Calculated properties

## full-Heusler VGaFe2, -2.25% biaxial strain in (001), no Poisson relaxation
PET-MAD-S 1.6 (machine-learned potential) results
E_strained − E_unstrained: 21.82 meV atom⁻¹
mean biaxial stress (tension positive): -14.34 GPa

## Hf5VPd4 (space group Cmmm)
MACE-MPA-0 (machine-learned potential) results
remark: doubtful: the cell and its end members may not have kept one structure
ΔH_mix relative to V3Pd2 (I4/mmm) and Hf3Pd2 (I4/mmm): -2.249 meV atom⁻¹